First-principles data

Crystal & Functional & Remark & Result \\
\hline
Pn-3m SiC2N4(100) on I-42d SiO2(001) & r²SCAN+rVV10 with HSE06 band edges & - & hole barrier from SiC$_2$N$_4$ into SiO$_2$ 2.50 eV; electron barrier from SiO$_2$ into SiC$_2$N$_4$ 0.24 eV \\
Cu(001) on HfN(110) (rock salt structure) & r²SCAN+rVV10 & - & work of separation W$_{sep}$ 3.01 J/m2; adhesion work (no more than twice the surface energy of the metal) 3.01 J/m2; θ$_c$ 61 deg; vertical distance across the interface 2.17 Å \\
WTeSe on MoSe2 & r²SCAN+rVV10 with HSE06 band edges & - & electron barrier from MoSe$_2$ into WTeSe -0.099 eV \\
I4/m Ta4N5(001) on Pnma TiSi(210) & r²SCAN+rVV10 & - & work of separation W$_{sep}$ 1.89 J/m2; minimum interfacial distance 1.84 Å; CPD -1.60 eV \\
tetragonal Pd$_4$Se(100)/tetragonal SrTiN$_2$(001) interface & r²SCAN+rVV10 & this method failed a lab check: work of separation & work of separation W$_{sep}$ 1.99 J/m2 \\
monoclinic Nb$_2$O$_5$(001)/hexagonal MoTe$_2$(0001) interface & r²SCAN+rVV10 & - & work of separation W$_{sep}$ 0.25 J/m2; minimum interfacial distance 3.14 Å; dipole-induced potential shift at the interface 0.19 eV \\
Ti/ZnO(000$\bar{1}$) contact & r2SCAN & - & areal energy density of the interface -8.96 J/m2 \\
hexagonal Ta$_2$GaC(0001)/rhombohedral RbHoO$_2$(0001) interface & r²SCAN+rVV10 & - & minimum interfacial distance 3.99 Å; dipole-induced potential shift at the interface 3.73 eV \\